Computed values

monoclinic GeO<sub>7</sub>SiY<sub>2</sub> in Pm, -1% biaxial strain in the (001) plane by PBEsol => computed band gap E<sub>g</sub> 4.09 eV
hexagonal BrCo<sub>2</sub>P in P-6m2, -1.5% biaxial strain in the (0001) plane by MACE-MPA-0 (machine-learned potential) => lowest optical phonon frequency at Γ (imaginary shown as negative) 57.61 cm-1
cubic Co<sub>2</sub>GeIn in Fm-3m by PBE => magnetization M 0.34 μB/atom
δ-AuSn, +3% biaxial strain in the (10-10) plane by PET-OMat-S (machine-learned potential) => E(ε) − E(0) 9.775 meV/atom, direction-averaged in-plane stress σ<sub>ip</sub> (positive for tension) 2.054 GPa